First-principles data

[rev-vdW-DF2//r2SCAN+rVV10] initially bare Si0.5Ge0.5(100), with buckled dimers (p(2×2)), after adsorbing 8.2 Br per nm², reaction Br(g) → Br(surface), 1.23 nm² cell (remark: r2SCAN+rVV10 missed its lab check on metals; a rebuilt layer, which a real surface needn't reach; one random arrangement of the alloy): mean reaction energy (from zero up to this coverage) = -2.94 eV
[RPBE//r2SCAN+rVV10] Cl adsorbed on clean Pt(110), coverage 1.1 nm⁻², reaction HCl(g) → Cl(surface) + 1/2 H2(g), surface unit cell of 0.87 nm² (remark: r2SCAN+rVV10 missed its lab check; its electronic state is in doubt; r2SCAN+rVV10's magnetism here may be an artefact): mean reaction energy (from zero up to this coverage) = -0.69 eV
[r2SCAN+rVV10] aminated monoclinic HfO2(001) (3.8 bridging NH2/nm², 3.8 bridging OH/nm²) after adsorption of 5.7 HCl/nm², reaction HCl(g) → HCl(surface, split or whole), surface unit cell of 1.05 nm² (remark: not checked against measurements; a rebuilt layer, which a real surface needn't reach; the starting surface has a lower form): mean reaction energy (from zero up to this coverage) = -1.52 eV, mean reaction energy (from 3.8 per nm² up to this coverage) = -0.81 eV
[rev-vdW-DF2//r2SCAN+rVV10] Si(110), with one H on each top Si atom, after replacing 0.8 H per nm² by F, reaction H(surface) + HF(g) → F(surface) + H2(g), 1.25 nm² cell (remark: r2SCAN+rVV10 missed its lab check on metals): mean reaction energy (from zero up to this coverage) = -0.99 eV
[RPBE//r2SCAN+rVV10] initially clean diamond(100)-(2×1) with symmetric dimers after adsorption of 4.0 H atoms per nm², reaction H(g) → H(surface), surface unit cell of 1.01 nm² (remark: r2SCAN+rVV10 missed its lab check on metals; r2SCAN+rVV10's magnetism here may be an artefact): mean reaction energy (from zero up to this coverage) = -4.16 eV
[r2SCAN+rVV10] S adsorbed on clean NiAl(110), coverage 8.7 nm⁻², reaction H2S(g) → S(surface) + H2(g), surface unit cell of 0.92 nm² (remark: this method missed its lab check; a rebuilt layer, which a real surface needn't reach): mean reaction energy (from zero up to this coverage) = -1.43 eV
[RPA@PBEsol//r2SCAN+rVV10] initially adsorbate-free monoclinic ZrO2(-111) after uptake of 0.8 HBr per nm², reaction HBr(g) → HBr(surface, split or whole), surface unit cell of 1.33 nm² (remark: not checked against measurements): mean reaction energy (from zero up to this coverage) = -2.01 eV
[RPBE//r2SCAN+rVV10] initially bare Ge(100), with buckled dimers (p(2×2)), after adsorbing 6.3 Br per nm², reaction HBr(g) → Br(surface) + 1/2 H2(g), 1.28 nm² cell (remark: r2SCAN+rVV10 missed its lab check on metals): mean reaction energy (from zero up to this coverage) = -0.95 eV
[rev-vdW-DF2//r2SCAN+rVV10] N adsorbed on clean Ru(0001), coverage 11.9 nm⁻², reaction 1/2 N2(g) → N(surface), surface unit cell of 0.76 nm² (remark: r2SCAN+rVV10 missed its lab check; a rebuilt layer, which a real surface needn't reach): mean reaction energy (from zero up to this coverage) = -0.29 eV, mean reaction energy (from 7.9 per nm² up to this coverage) = 0.48 eV
[RPBE//r2SCAN+rVV10] Cl adsorbed on clean Ag(100), coverage 0.8 nm⁻², reaction Cl(g) → Cl(surface), surface unit cell of 1.33 nm² (remark: r2SCAN+rVV10 missed its lab check): mean reaction energy (from zero up to this coverage) = -2.66 eV
[rev-vdW-DF2//r2SCAN+rVV10] initially bare RuAl(110), after adsorbing 1.0 H per nm², reaction H(g) → H(surface), 1.00 nm² cell (remark: r2SCAN+rVV10 missed its lab check; r2SCAN+rVV10's magnetism here may be an artefact): mean reaction energy (from zero up to this coverage) = -3.07 eV
[r2SCAN+rVV10] initially bare Al(111), after adsorbing 10.9 N per nm², reaction N(g) → N(surface), 0.83 nm² cell (remark: this method missed its lab check; a rebuilt layer, which a real surface needn't reach): mean reaction energy (from zero up to this coverage) = -6.84 eV